DFT results

α-cristobalite SiO2(101) slab bearing 4.9 single silanols (≡Si-OH) per square nanometer of surface, band of the Si-O stretch of OH bonded to Si (mixed with the wag of SiH2 bonded to N and O; the lower in wavenumber of 2 such; 2 modes per cell) at the reacting site after the step O-SiMe3* + SiH2(NEt2)2 → O-SiH2(NEt2)* + SiMe3(NEt2) (earlier: SiMe3(NMe2) binds at O-H and loses NMe2 as HNMe2), 1.6 nm² surface cell; rev-vdW-DF2 (remark: such values missed their lab check in r2SCAN+rVV10; the product may have lower forms); harmonic wavenumber (intensity-weighted mean): 883 cm-1
TiN(111)/orthorhombic Hf0.5Zr0.5O2/TiN(111) stack with 5.6 additional O atoms per nm², Hf atom (bonded to 1 H at 1.99 Å and 6 O at 2.04 to 2.39 Å; bonded to the added H; 2.7 Å into the orthorhombic Hf0.5Zr0.5O2 from the electrode's outer plane that the polarization points towards) at H on O's site (1.9 Å into the orthorhombic Hf0.5Zr0.5O2 from the electrode's outer plane that the polarization points towards) in a stack; LAK ΔSCF on r2SCAN geometries (remark: atoms' shifts narrowly missed their lab check; one small model of the interface; the oxide has a head-to-head domain wall; a final state screened by an electron from the metal, up to 1 eV under the poorly screened one; the oxide's binding energies are probably too high); difference of the Hf 4f binding energy from that of gaseous HfF4 (the solid's counted from the Fermi level, and the gas's from the vacuum level): -9.13 eV
RuCp2 adsorbed on Pt(111), with a quarter layer of O in fcc hollows (2×2), intact molecule, surface coverage 0.94 nm^-2; r2SCAN+rVV10 (remark: the program warned about an electronic state; partly dissociated, with a bond stretched by over 18%; a bond of the surface opens); shortest bond from adsorbate Ru to surface Pt: 2.78 Å; shortest bond from adsorbate Ru to surface O: 2.10 Å; shortest bond from adsorbate C to surface Pt: 2.07 Å; shortest bond from adsorbate C to surface O: 1.45 Å; largest change in Ru-C bond length on adsorption: 1.380 Å; largest change in C-C bond length on adsorption: 0.102 Å
the first transition state in the aqueous cleavage of the Si-C bond of Si(OH)2-CH2 in the ring Si(OH)2CH2(SiH2CH2) (a cluster model of SiC or SiCO) by HF2⁻, 3 further explicit waters, etchant at 1 mol/L, associative path; at this point: Si-F forms; ωB97M-V/SMD//B3LYP-D4; Si-C Wiberg bond order (bond to the leaving group): 0.76; intrinsic atomic orbital charge on the central Si: 1.69 e; intrinsic atomic orbital charge on the leaving C: -1.11 e; Si-F Wiberg bond order (forming bond): 0.20
hydroxylated monoclinic HfO2(-111), with 2.3 terminal OH and 2.3 bridging OH per nm², after adding 6.1 HF per nm², one impact of a neutral 25 eV Ar atom, incidence along the normal, b = 1.56 Å to H at height 0.9 Å above the top and b = 1.62 Å to H at height 0.8 Å above the top, aimed 0.1 Å from the highest Hf atom, slab at 0 K, depths referenced to the host's highest atom, positive below, negative above; r2SCAN molecular dynamics (remark: the total energy wasn't well conserved; one trajectory, not a mean); gain in potential energy (at 403.7 fs): 11.56 eV
reaction Ru(C2H5)Cp(CO)2* + O* → Ru(cyclo[CCHCHCHCH])(C2H5)(CO)2* + OH* on Ru(0001) precovered with 7.5 O per nm², supercell area of 1.59 nm²; rev-vdW-DF2 (remark: this method missed its lab check on clean surfaces' barriers; an adsorbed state may be short-lived); activation barrier from the separately adsorbed reactants: 0.83 eV
non-crystalline In-Ga oxide of metal composition In:Ga = 1:2, O atom (bonded to 1 In and 2 Ga; 2.47 Å from the defect) at an O vacancy (charge 0; the missing O was bonded to 2 In and 2 Ga; nearest metals Ga at 1.5 Å, In at 1.8 Å, In at 2.2 Å, Ga at 2.5 Å and Ga at 3.7 Å); DFT-r2SCAN (remark: not checked against measurements; a learned potential made the glass; with the core hole its sign may differ); initial-state O 1s binding-energy shift (relative to its element's mean in the defect-free film): 0.16 eV; initial-state O 1s binding-energy shift (relative to the same atom without the defect): 0.20 eV
wurtzite aluminum nitride, Ga atom occupying an Al lattice site neighboring a Si atom occupying an Al lattice site, charge -1, atom: N with 1 Si at 1.68 Å, 2 Al at 1.88 Å and 1 Ga at 2.18 Å, 1.7 Å from the defect; r2SCAN ΔSCF (remark: such values missed their lab check); core-level N 1s binding-energy shift (relative to the perfect crystal): -1.00 eV; initial-state part of the N 1s shift (relative to the perfect crystal): -0.74 eV; final-state (screening) part of the N 1s shift (relative to the perfect crystal): -0.26 eV
CNTi2 (I41/amd), Bi atom occupying a Ti lattice site, chemically ordered alloy; DFT-r2SCAN; Bader charge of Bi: 1.59 e; magnetic moment of Bi: 0 μB; relaxation volume: 13.3 Å³; shortest Bi-C distance: 2.25 Å; shortest Bi-N distance: 2.27 Å
wurtzite gallium(III) nitride (P63mc), B atom occupying a Ga lattice site neighboring a Ga vacancy, charge -2, C1 symmetry, local vibrational mode: the 4th highest of 5 found about its light atoms, in a phonon gap; DFT-r2SCAN (remark: the defect has a further local mode, which wasn't calculated); share of the mode's kinetic energy (on the defect's B): 0.23; share of the mode's kinetic energy (on an N 1.59 Å from the defect's B): 0.22; share of the mode's kinetic energy (on an N 1.67 Å from the defect's B): 0.14; share of the mode's kinetic energy (on an N 1.65 Å from the defect's B): 0.11; share of the mode's kinetic energy (on an N 1.66 Å from the defect's B): 0.10; angle of the motion from the c axis (for the defect's B): 39 degrees
cleavage of RuO4* into RuO3* and O* on CsCl-structured RuSi(110) with Ru/Si termination and 12.3 preadsorbed O per nm², supercell area of 0.97 nm²; optB88-vdW//rev-vdW-DF2 (remark: the same calculation in rev-vdW-DF2 missed its lab check on clean surfaces' barriers; the surface itself rearranges; the layer rearranges into a higher form than its reference, and a lower one may exist; an adsorbed state may be short-lived; the layer has a lower arrangement that the search missed; the barrier may be too high, as the path starts above the reactants' lowest state; the search may have missed a lower arrangement of the layer; may include a further rebuilding of the surface; an earlier saddle may be higher); activation barrier from the adsorbed reactant: 0.66 eV
non-crystalline In-Ga oxide of metal composition In:Ga = 3:1, O atom (bonded to 4 In; 3.04 Å from the defect) at an O vacancy with one H 3.6 Å away (charge -1; as H on metal; the missing O was bonded to 3 In and 1 Ga; the metals nearest to the vacant site are Ga at 1.3 Å, In at 1.7 Å, In at 2.6 Å, In at 2.6 Å and In at 3.7 Å); LAK on r2SCAN geometries (remark: such values missed their lab check; a learned potential made the glass; metals trap two of the electrons, and in HSE06 such forms are almost never as stable as charge +1); quadrupole coupling C_Q of ¹⁷O: 1.80 MHz
GaAs (F-43m), interstitial O at the Ga core of the Frank partial of vacancy type, Burgers vector 1/3⟨111⟩, line along ⟨110⟩, fault plane (111), lowest core structure found, one defect per 16.0 Å of line; HSE06 on r2SCAN geometries (remark: the same calculation in r2SCAN missed its lab check in Si); binding energy to the dislocation (positive if they attract, charge 0): 1.40 eV; binding energy to the dislocation (positive if they attract, charge -2): 2.05 eV
anatase titania, F atom occupying an O lattice site neighboring an Y atom occupying a Ti lattice site, charge +1, spin 1/2, about C2v symmetry, nucleus: Ti with 6 O at 1.82 to 2.14 Å, 2.14 Å from the atom with the most spin, mean of 2 alike; DFT-HSE06 (remark: a lower, rearranged state exists); net p spin on the atom (in its PAW sphere): -0.003 electrons; net d spin on the atom (in its PAW sphere): -0.018 electrons
Ge diffusion in the Cu bulk; DFT-r2SCAN (remark: this method missed its lab check); migration barrier of the pair of substitutional Ge and a vacancy on Cu sites: 0.80 eV
Ag_W substitutional defect in amorphous W39Si23N38, arithmetic mean over sites; DFT-r2SCAN (remark: not checked against measurements; a learned potential made the glass); substitution energy (against bulk Ag and bulk W): 1.20 eV